First-principles data

Task: estimate the r2SCAN meta-GGA result for TaOBrI monolayer, NbOI2 structure type, alternately Br- and I-bridged, dimerized across Br (with the ferroelectric distortion removed, ferroelectric-phase lattice kept) (remark: not checked against measurements; it has no polar well).
Answer: E_rel (reference: polar structure) 0.0 meV per 8-atom cell